formula & space group & case & method & remark & energy per atom referenced to the R3-ordered phase with 100% unlike pairs [meV atom⁻¹] \\
\hline
Sc2InGaO6 & R3 & R3 order with 12% unlike pairs & PW91 & doubtful: it includes the strain energy of another functional's geometry & -9.235 \\
Li2TaNbO6 & R3 & R3 order with 54% unlike pairs & DFT-PBE & doubtful: it includes the strain energy of another functional's geometry & 68.85 \\
Al2GaYO6 & R32 & R3 ordering, 75% unlike pairs & DFT-PBE & - & 11.60 \\